Computed values

amorphous SiO2 surface with an OH density of 4.1 nm⁻², Hf(NO3)4 adsorbed on a full inhibitor layer of acetic acid (bound by AcOH + OH* → C2H3O2* + H2O; 3.4 per nm²), supercell area of 1.45 nm² by r2SCAN+rVV10 (remark: one patch of a glass that a learned potential made; the slab has a lower form) => smallest separation between an Hf atom of the molecule and an O atom of an inhibitor 2.16 Å, z(Hf, precursor) − z(top heavy atom, undisturbed layer) 0.5 Å, net Bader charge of the adsorbed molecule -0.12 e